Calculated properties

[r²SCAN] vanadium platinum carbide V2PtC [R-3m]: N(EF) with SOC = 0.58 per eV per atom, atomisation energy per atom including spin-orbit effects = 6.13 eV/atom
[r²SCAN] WMo14Al [P4/mmm]: mean imaginary part of the interband dielectric function from 800 to 2500 nm = 59
[r2SCAN+rVV10] La4RhSSe2 [P2/m]: bulk modulus = 70 GPa
[r²SCAN] Ba2ZnGa3Al4 [P-4m2]: intraband plasma frequency = 3.62 eV, square root of the mean-square Fermi velocity = 6.78 ×10⁵ m/s, interconnect figure of merit ρλ = 28.1 ×10⁻¹⁶ Ω m², ħω_p,min = 1.74 eV, maximum plasma energy ħω_p = 4.26 eV, ρ0λ along the best axis = 21.3 ×10⁻¹⁶ Ω m²
[r²SCAN] thallium cerium copper sulfide TlCeCuS3 [Cmcm]: distance between the nearest copper and sulfur atoms = 2.29 Å, distance between the nearest cerium and sulfur atoms = 2.73 Å, distance between the nearest thallium and sulfur atoms = 3.27 Å
[r²SCAN] strontium iron tantalum nitride SrFeTa2N4 [Cmcm]: mean atomic volume = 12 Å^3/atom
[r2SCAN + SOC] C6H14N4O6 [P21/c]: r2SCAN band gap with spin-orbit coupling = 3.56 eV
[r²SCAN] LaMgInSn intermetallic [Pmmm]: ρλ figure of merit along the worst transport axis = 16.9 ×10⁻¹⁶ Ω m²
[r²SCAN] Mg4PdGa3 intermetallic [P4/mmm]: real permittivity ε′ at 633 nm = -23, ε″(633 nm) = 11
[r2SCAN+U+rVV10] Br6Cl2FeNa6 [Fm-3m]: distance between the nearest iron and bromine atoms = 2.67 Å, distance between the nearest sodium and chlorine atoms = 2.88 Å
[r²SCAN] Y2ZnGa3 intermetallic [Pmm2]: hyperbolic bandwidth = 0.00 eV, mean imaginary part of the interband dielectric function from 800 to 2500 nm = 18
[r2SCAN+rVV10] cadmium aluminum bismuth telluride CdAlBiTe [R3m]: shear modulus = 19.5 GPa, E-modulus = 50.9 GPa, lateral contraction ratio ν = 0.31, density ρ = 5.98 g cm⁻³, bulk modulus (K) = 44.2 GPa, A^U = 0.69
[r²SCAN] La2Au2Zn15 [R-3m]: lightness (L*) = 85, a* coordinate in CIELAB color space = -1, CIE 1976 b* coordinate = 1, colour coordinate C* (CIELAB) = 2
[r2SCAN+rVV10] hafnium tin selenide HfSnSe4 [P2/m], 119Sn Mössbauer spectrum: isomeric shift of Sn referred to CaSnO3 or SnO2 = 1.43 mm/s, ΔEQ(Sn) = -0.56 mm/s, Vzz(Sn) = 6.69 ×10²¹ V/m², tin electric field gradient (EFG) asymmetry parameter = 0.13
[r²SCAN] VCr2Ga intermetallic [Ama2]: Vzz(V) = -1.86 ×10²¹ V/m², vanadium electric field gradient (EFG) asymmetry parameter = 0.20, absolute value of eQV_zz/h at the vanadium nucleus = 2.34 MHz, highest pure quadrupole resonance frequency of vanadium = 0.500 MHz, Vzz(Ga) = 2.06 ×10²¹ V/m², gallium electric field gradient (EFG) asymmetry parameter = 0.33
[r²SCAN] Hf2TiNi4As4 [Pm]: mean atoms-in-molecules (AIM) basin volume for Hf = 13.3 Å3, mean atoms-in-molecules (AIM) basin volume for Ti = 10.4 Å3, mean atoms-in-molecules (AIM) basin volume for Ni = 12.8 Å3, mean atoms-in-molecules (AIM) basin volume for As = 20.3 Å3
[r²SCAN] RhAu7 intermetallic [Fm-3m]: first-neighbor distance r(Au–Au) = 2.89 Å, distance between the nearest rhodium and gold atoms = 2.89 Å
[r2SCAN+rVV10] SrIn3Bi2 intermetallic [C2/m]: mean atoms-in-molecules (AIM) charge on Sr = 1.37 e, mean atoms-in-molecules (AIM) charge on In = 0.08 e, mean atoms-in-molecules (AIM) charge on Bi = -0.80 e
[HSE06] copper manganese ruthenium oxide CuMnRuO6 [P-31c]: calculated minimum direct band gap = 0.30 eV
[r²SCAN] Hf2V3Ru [P63/mmc]: mean atoms-in-molecules (AIM) basin volume for Hf = 15.3 Å3, mean atoms-in-molecules (AIM) basin volume for V = 14.3 Å3, mean atoms-in-molecules (AIM) basin volume for Ru = 23.2 Å3
[r²SCAN] CsRbHfF6 [P-31c]: energy above the ground-state hull = 41 meV atom⁻¹, cohesive energy Ec = 5.12 eV/atom, density ρ = 4.09 g cm⁻³, ΔEf with SOC = -3.666 eV/atom
[r²SCAN] copper germanide Cu2Ge [P-62m]: mean atoms-in-molecules (AIM) basin volume for Cu = 12.0 Å3, mean atoms-in-molecules (AIM) basin volume for Ge = 15.4 Å3
[r2SCAN+U] gadolinium manganese vanadium oxide GdMn3V4O12 [R-3]: E_VBM − E_VBM(opposite spin) = 2.50 eV, absolute difference between majority- and minority-spin CBM energies = 0.87 eV
[r²SCAN] europium gallium phosphide Eu3Ga2P4 [C2/c]: shear modulus = 33.5 GPa, E-modulus = 84.0 GPa, lateral contraction ratio ν = 0.25, density ρ = 5.64 g cm⁻³, bulk modulus (K) = 55.8 GPa, A^U = 0.46